Calculated properties

monoclinic GeC (germanium carbide) (Pm, monoclinic) was studied in rSCAN (remark: doubtful: it includes the strain energy of another functional's geometry), where its formation energy equals 0.78 eV per atom. A two-dimensional (2D) nanosheet of CuI (copper iodide) was studied in PBE, where its formation energy equals -0.26 eV per atom. Within PBEsol+D3, elpasolite Rb2NaAlF6 (Fm-3m, cubic) is found to have a formation energy of -3.37 eV per atom. trigonal LaLuO3 (lanthanum lutetium oxide) (P3m1, trigonal) was studied in PBEsol (remark: doubtful: it includes the strain energy of another functional's geometry), where its formation energy equals -3.57 eV per atom. Within PET-OMAD-S+D3(BJ) (machine-learned potential), tetragonal Al1 N4 Na1 Si2 (I-4, tetragonal) is found to have a formation energy of -1.17 eV per atom. Within PBEsol+D3(BJ), InGaSe2 (R3m) (remark: doubtful: it includes the strain energy of another functional's geometry) is found to have a formation energy of -0.43 eV per atom. monoclinic Cd8 S1 Se3 Te4 (C2/m, monoclinic) was studied in optB88-vdW, where its formation energy equals -0.41 eV per atom. rhombohedral perovskite LaNiO3 was studied in revPBE, where its formation energy equals -2.08 eV per atom. Within r2SCAN+rVV10, GaVS2Se2 (Pm) (remark: doubtful: it includes the strain energy of another functional's geometry) is found to have a formation energy of -0.64 eV per atom. Within PBE, tetragonal Ag2 Cu4 Ni1 (I4mm, tetragonal) (remark: doubtful: it includes the strain energy of another functional's geometry) is found to have a formation energy of 0.08 eV per atom. cubic Ga1 Mn3 P1 (Pm-3m, cubic) was studied in r2SCAN (remark: not the ground state; doubtful: it includes the strain energy of another functional's geometry), where its formation energy equals 0.00 eV per atom. Hf2Si3Ge5 (I-4m2) was studied in PBEsol, where its formation energy equals 0.33 eV per atom. orthorhombic C1 P2 Ta3 (Amm2, orthorhombic) was studied in MACE-MPA-0 (machine-learned potential) (remark: doubtful: it relaxed to a cell whose proportions differ from the given one's by over 8%), where its formation energy equals -0.30 eV per atom. monoclinic silver antimony sulfide (C2/c, monoclinic) was studied in PET-OMAD-S (machine-learned potential), where its formation energy equals -0.21 eV per atom. In experiments on AgSbS2 (phase not stated), the formation enthalpy is -103 kJ/mol (298 K, EMF). tetragonal Br6 Cd1 Cs2 Pb1 (P4/mmm, tetragonal) was studied in PBE (remark: doubtful: it includes the strain energy of another functional's geometry), where its formation energy equals -1.47 eV per atom. Within SevenNet-l3i5+D3(BJ) (machine-learned potential), tetragonal Ag1 Bi1 O2 (P4mm, tetragonal) is found to have a formation energy of -0.64 eV per atom.